Within PBEsol, Ir₃Cu [P4/mmm] is found to have a Debye temperature (elastic) of 406.5 K.
Within HSE06+D3, SiSe2 [Ibam] is found to have a computed smallest direct gap of 3.237 eV.
CaAl₂Ga₂O₇ [P1̄] was studied in SevenNet-0 (machine-learned potential), where its heat of formation equals -2.61 eV per atom.
Within r2SCAN, GaAl2Sb3 [C222] is found to have a heat of formation of -0.25 eV per atom.
Within LAK, CaAl₂Te₄ [Cccm] (remark: doubtful: it includes the strain energy of another functional's geometry) is found to have a heat of formation of -0.82 eV per atom.
Within HSE06, Ba2STe [P4/mmm] (remark: without LO-TO splitting) is found to have a highest Γ-point phonon frequency of 133 cm-1.
Within PBEsol, Be₂CuGaSe₄ [I4̄2m] is found to have a mean atomic volume of 19.1 Å3/atom.
Rb2MoF4Br2 [I4/mmm] was studied in HSE06, where its total magnetic moment per atom equals 0.22 μB per atom.
Within PBEsol, ZrNb₄ [C2/m] is found to have a compression modulus of 156 GPa.
Within SG4, MgYPdAu [F4̄3m] is found to have a N(E) within ~0.2 eV of E_F of 0.564 states/eV per atom, a mean Fermi speed of 6.873 10⁵ m/s, a Drude plasma energy ħω_p averaged over directions of 6.433 eV and a ⟨ρλ⟩ (orientational average) of 9.024 10⁻¹⁶ Ω m².
Within PET-OMAD-S (machine-learned potential), InGa₃Sb₃As [Cm] is found to have a heat of formation of -0.12 eV per atom.
Within rVV10, NaLiH6PtO6 [P3] is found to have a shear modulus (VRH average) of 23.01 GPa, a polycrystalline Young's modulus (Hill) of 58.57 GPa, a frequency of the highest optical mode at Γ in the computed cell of 3405 cm-1, an energy of mixing ΔE_mix (reference states: Li₂H₆PtO₆ and Na₂H₆PtO₆, both in space group P3̄) of 10.60 meV per atom and an isotropic Poisson ratio (VRH) of 0.273.
Within vdW-DF, Cd₃HgS₃Te [R3m] is found to have a compression modulus of 49 GPa.
Within SG4, Ba₆MgZnSe₈ [R32] is found to have a Debye temperature (elastic) of 211.3 K.
ScCu₂AlO₄ [P3̄m1] was studied in LDA, where its mean atomic volume equals 10.9 Å3/atom.
Pb4S2SeTe [I-42m] was studied in PBEsol (remark: without LO-TO splitting), where its highest Γ-point phonon frequency equals 189 cm-1.
CsKRb₂Li₄Te₄ [I4mm] (+1.5% biaxial strain in the (001) plane, other dimensions held) was studied in PBEsol, where its ε(0) equals 9.2.
Cd₂ZnTe₃ [Imm2] was studied in r2SCAN, where its wavenumber of the lowest-lying optical phonon at the Brillouin zone centre (negative if imaginary) equals 37.37 cm-1, its κ_l,avg (300 K) equals 5.236 W/m-K and its mean κ_lat of the monoisotopic crystal at T = 300 K equals 5.332 W/m-K.
Within evGW@r2SCAN, CsRbLi4BiSb [Pmm2] is found to have a computed smallest direct gap of 1.628 eV.
Within PBEsol, Hf4AuGeC2 [P-6m2] (remark: without LO-TO splitting) is found to have a highest Γ-point phonon frequency of 581 cm-1.
Within WC, Rb2KTeH [P4/mmm] is found to have a CBM effective mass of 0.45 m_0.
MgCd₂Zn₄O₇ [Cm] was studied in HSE06, where its computed bandgap equals 2.22 eV.
Within PBEsol, Cs₄STe [R3̄m] (remark: doubtful) is found to have a m_h* (harmonic average over directions) of 2.038 m_0.
Within r2SCAN, BaSr3Zn4In4 [Pm] is found to have a N(E) within ~0.4 eV of E_F of 0.504 states/eV per atom.